{"compound": "Cu5Au4Zn2", "space_group": "P2/m", "method": "DFT (r2SCAN)", "400–700 nm absorption cross section per volume of a sphere in water in the small-particle limit [μm²/μm³]": 24, "700–1350 nm absorption cross section per volume of a sphere in water in the small-particle limit [μm²/μm³]": 2.1}